- Zr3Mn2In in P4/mmm: DFT (r2SCAN) lowest spin-wave speed c_min 19 km/s
- orthorhombic CuTi₆Zn₅ in Cmmm, No. 65: DFT (r2SCAN) lowest spin-wave speed c_min 44 km/s
- hexagonal AsNiTi in P6̄2m, No. 189: DFT (r2SCAN) lowest spin-wave speed c_min 67 km/s
- orthorhombic CoInTi in Cmcm, No. 63: DFT (r2SCAN) lowest spin-wave speed c_min 19 km/s
- Na2ScMoO4 in P2/m: DFT (r2SCAN) lowest spin-wave speed c_min 2.2 km/s
- monoclinic Fe₂S₃Tl in P2₁/m, No. 11: DFT (r2SCAN) lowest spin-wave speed c_min 3.4 km/s
- orthorhombic CoCu₃La₂ in Pmm2, No. 25: DFT (r2SCAN) lowest spin-wave speed c_min 33 km/s
- orthorhombic CrHfMo in Imma, No. 74: DFT (r2SCAN) (remark: The state that began with all its spins parallel has lost its moments, and lies 49 meV per spin above this order in r2SCAN, which is far less than parallel spins do in the model. So its spins don't follow the model, and none of these values can be relied on) lowest spin-wave speed c_min 74 km/s
- Fr2CrS2 in Ibam: DFT (r2SCAN) lowest spin-wave speed c_min 4.1 km/s
- tetragonal Cl₄FRb₂V in P4/mmm, No. 123: r2SCAN+U+rVV10 lowest spin-wave speed c_min 0.85 km/s
- hexagonal Mg₃MnN₃ in P6₃/mmc, No. 194: DFT (r2SCAN) lowest spin-wave speed c_min 2.3 km/s
- CaMg6MnO8 in P4/mmm: DFT (r2SCAN) lowest spin-wave speed c_min 0.59 km/s
- orthorhombic Cu₂MgO₄ in Cmcm, No. 63: DFT (r2SCAN) lowest spin-wave speed c_min 36 km/s
- tetragonal CaEuK₂Sb₂ in P4̄m2, No. 115: r2SCAN+U lowest spin-wave speed c_min 0.14 km/s
- orthorhombic Mg₁₄O₁₆VZn in Pmmm, No. 47: DFT (r2SCAN) lowest spin-wave speed c_min 0.48 km/s
- Sr2NbO4 in I4/mmm: DFT (r2SCAN) lowest spin-wave speed c_min 19 km/s